rev-vdW-DF2 predicts that an ordered monolayer of the phosphonic acid C2H7O3P (R-PO(OH)2 → RPO3H* + ½ H2, R = ethyl) on bare Al(111) substrate (molecules packed at 4.15 per nm², 2 to a cell) (remark: not checked against measurements) has a WF of the uncoated surface of 4.23 eV.
PBEsol ΔSCF on r²SCAN+rVV10 geometries predicts that a C atom (bonded to 3 H and N; C-N 1.44 Å; one of 2 alike) of intact adsorbed Ti(NMe2)4 on bare β-Si3N4(0001) (coverage 0.67 per nm²) (remark: its lab check passed, but had no case like this; the surface is metastable, as it has a lower form; at best metastable, as a reacted form is lower) has a C 1s core-level binding energy (CLBE, from the surface's pre-adsorption vacuum level, aligned to one measured peak) of 292.53 eV.
one-shot HSE06 on r²SCAN+rVV10 orbitals and geometries predicts that a free-standing (101) slab of polar orthorhombic (Pca21) Hf<sub>0.5</sub>Zr<sub>0.5</sub>O<sub>2</sub> with 8 cation layers (P along c, Hf/Zr alternating planes, ε<sub>biax</sub> = +1.5%, +P face covered by 1 OH⁻ and −P face by 1 H⁺ per 38 Å² cell) (remark: not checked against measurements; the bare film is only metastable; sensitive to the arrangement of H) has a Δ(E<sub>vac</sub> − E<sub>VBM</sub>) relative to the bare film (bulk VBM, mean of the two faces) of 0.15 eV.
r²SCAN with HSE06 band edges predicts that Li substituting for Si in ZrSiO<sub>4</sub> (zirconium orthosilicate) [I4<sub>1</sub>/amd] (dopant-favourable growth limit, (Δμ_Li, Δμ_Si) = (-3, -7.11) eV with respect to the elements) (remark: not checked against measurements) has a defect formation energy of the +2 charge state for E<sub>F</sub> at the valence band edge of 2.27 eV, a defect formation energy of the +1 charge state for E<sub>F</sub> at the valence band edge of 3.54 eV, a defect formation energy of the 0 charge state for E<sub>F</sub> at the valence band edge of 5.35 eV and a defect formation energy of the -1 charge state for E<sub>F</sub> at the valence band edge of 8.03 eV.
GGA-PBEsol predicts that antipolar orthorhombic (Pbca) Hf0.5Zr0.5O2 with Zn on 3.12% of the cation sites and compensating vacancies on 1.56% of the O sites (clamped to the polar phase's (111) plane at 0% biaxial strain, in its own lowest orientation, one quasi-random Zr16Hf15ZnO63 cell) (remark: not checked against measurements) has a smallest pseudocubic lattice constant of 5.018 angstrom, a pseudocubic lattice parameter b<sub>pc</sub>, with a<sub>pc</sub> ≤ b<sub>pc</sub> ≤ c<sub>pc</sub> of 5.069 angstrom and a maximum pseudocubic lattice parameter of 5.239 angstrom.
rev-vdW-DF2 gives OH adsorbed on the AlCl-precovered (3.0 nm⁻²), Al/Rh-terminated RhAl(110) surface (simulation cell of 1.01 nm² in the surface plane) (remark: the search may have missed a lower arrangement of the layer) a minimum adsorbate–surface O–Al distance of 1.79 angstrom and a d(O–H) in the adsorbate of 0.97 angstrom.
r²SCAN+rVV10 gives the band of the antisymmetric C-H stretch of CH3 bonded to C (4 modes per cell) at the reacting site after the step O-SiMe3* + AlMe2(OiPr) → O-AlMe(OiPr)* + SiMe4 (earlier: SiMe3(NMe2) binds at O-H and loses NMe2 as HNMe2) on α-cristobalite SiO2(101) with 4.9 single silanols per nm² (1.6 nm² cell) (remark: such values missed their lab check in r2SCAN+rVV10; the product may have lower forms) an ω<sub>harm</sub> (intensity-weighted mean) of 3098 cm^-1, an anharmonic frequency (Morse estimate) of 2971 cm^-1 and a harmonic frequency ω of the deuterated analog (D for H) of 2295 cm^-1.
ωB97M-V/SMD//B3LYP-D4 gives the second transition state for breaking the Zr-O bond between ZrF<sub>3</sub> and OSi(OH)<sub>3</sub> with H<sub>3</sub>PO<sub>4</sub> in water, in a cluster model of zirconium silicate (3 further explicit waters, etchant at 1 mol/L, a path on which the metal first binds the new group; at this point: H transfer) a Zr(central)–O(leaving) Wiberg index of 0.39, an intrinsic atomic orbital (IAO) charge on the Zr center of 1.89 e and a q<sub>IAO</sub>(leaving O) of -0.93 e.
ωB97M-V/SMD//B3LYP-D4 predicts that the aqueous cleavage of the Ti-N bond of Ti(OH)3-NHTi(OH)3 (a cluster model of the oxidised surface of a nitride of Ti) by H2SO4 (3 further explicit waters, etchant at 1 mol/L, its parts already together, a path on which the metal first binds the new group) (remark: this method missed its lab check; includes the metal's uptake of water; the metal may hold too few waters; forms with a further bridge, which can be much lower, were left out) has an electronic energy change from the isolated reactants to the product complex of -238.8 kJ mol⁻¹.
DFT-LDA predicts that the antipolar Pbca phase of Hf<sub>0.25</sub>Zr<sub>0.75</sub>O<sub>2</sub> with Ca substituted on 6.25% of the cation sites and 3.12% of the O sites vacant for charge compensation (relaxed lattice parameters and positions (zero stress), one Zr<sub>23</sub>Hf<sub>7</sub>Ca<sub>2</sub>O<sub>62</sub> SQS, no configurational averaging) (remark: not checked against measurements) has an E − E_Pca2_1 of -15.0 meV per formula unit.
RPBE//rev-vdW-DF2 gives the reaction Ir(MeCp)(chd)* → Ir(cyclo[CH2CHCHCHCHCH])(MeCp)* + H* on Ir(211) precovered with 5.5 H per nm² (1.82 nm² cell, chd: 1,3-cyclohexadiene) (remark: an adsorbate's ring lies on the surface, and has nearly left its metal) an activation energy (E<sub>a</sub>) relative to the adsorbed reactant state of 0.60 eV.
ωB97M-V/SMD//B3LYP-D4 gives cleavage of the SiH-Si back bond (the Si-Si bond) by aqueous HF<sub>2</sub>⁻ and NH<sub>4</sub>⁺ at a corner of a ten-atom Si cluster capped with H, representing a Si(111) face (microsolvated by 3 additional waters, 1 M etchant with its components preassociated, direct no-adduct channel other than the lowest identified) (remark: this method missed its lab check) an overall free-energy barrier ΔG‡ (25 °C, largest climb from the reactants or any earlier minimum) of 118.6 kJ mol⁻¹.